First-principles data

formula  case  method  shortest N-Ru distance [Å]  Bader charge of the N solute [e]  expansion normal to the boundary, relative to the clean one [Å]
N at the (101̄2)[12̄10] symmetric tilt grain boundary in hcp Ru  interstitial, 2.92 solute atoms per nm²  DFT-r2SCAN  1.95  -1.02  0.19